Calculated properties

compound, case, theory, remark, Ge-for-Ti substitution energy vs. solid germanium and titanium [eV], segregation energy relative to the equivalent site 4.6 Å below the surface (negative if this site is favored) [eV]
Ge in place of one Ti atom 2.8 Å below the Si/Ti-terminated C54-TiSi2(131) surface, "axes a < b < c, Ge relaxes off the site", r²SCAN+rVV10 on rescaled rev-vdW-DF2 geometries, "the same calculation in rev-vdW-DF2 missed its lab check on pure metals; metastable, as a structure with a displaced host atom lies lower", 4.29, -0.07